First-principles data

When H substituting for O (site 3 of 4) in LaTaO4 (Cmc21) (1 in 16) is calculated with DFT-HSE06 (remark: doubtful: it includes the strain energy of another functional's geometry), the substitutional energy is 5.3 eV.
When Nb substituting for Pt in 1T-PtS2 (P-3m1) (1 in 9) is calculated with DFT-r2SCAN (remark: doubtful: it includes the strain energy of another functional's geometry), the substitutional energy is -0.9 eV.
When the (11-20) trigonal CHfTeZr surface (P-3m1) (thickness t = 8.7 Å) is calculated with r2SCAN+SOC (remark: doubtful: it includes the strain energy of another functional's geometry), the surface energy per unit area is 1.6 J/m^2.
When a neutral Si interstitial in rhombohedral NiSi2Sr (R3m) (32 atoms/cell) is calculated with DFT-r2SCAN, the N(E) within ~0.4 eV of EF is 0.324 states/eV per atom.
When the (010) face of orthorhombic samarium oxyfluoride (SmOF) (Pnma) (thickness t = 7.4 Å) is calculated with DFT-PBEsol, the work function Φ is 4.2 eV.
When triclinic AuI7Pb2 (P-1) is calculated with DFT-r2SCAN (remark: doubtful), the orientationally averaged effective hole mass (harmonic average) is 1.745 m_0.
We ran DFT (LDA) on KCaBrI2 (P21/m) (remark: doubtful: it includes the strain energy of another functional's geometry) and found that its E_form is -2.1 eV per atom.
We ran SOGGA11-X on stannite-type CZGSe and found that its calculated energy separation between the highest filled and lowest empty states is 2.641 eV.
We ran SevenNet-l3i5 (machine-learned potential) on the (100) monoclinic Ge2NbSi2W surface (C2/m) (thickness t = 12.2 Å) and found that its surface energy per unit area is 1.0 J/m^2.
When Sn substituting for Si in Y5Si3 (P63/mcm) (1 in 12) is calculated with DFT-PBEsol, the N(E) within ~0.4 eV of EF is 0.684 states/eV per atom.
We ran DFT-HSE06 on neutral antisite Al on the P sublattice (next to 4 Al) in monoclinic Al3As3In2P2 (Cm) (vs. pure elements, 30 atoms/cell) (remark: doubtful: it includes the strain energy of another functional's geometry) and found that its E_form is 4.2 eV.
We ran DFT-PBEsol on a neutral O vacancy in NaNbO3 (R3c) (40-atom cell) (remark: doubtful: the moment doesn't fit the electron count, so bands are partly filled on this k-mesh) and found that its calculated widest band gap in the vicinity of the Fermi level is 2.070 eV and its calculated energy separation between the highest filled and lowest empty states is 0.000 eV. Measurements on undoped NaNbO3 (orthorhombic perovskite, Pbcm) find a band gap of 3.45 eV.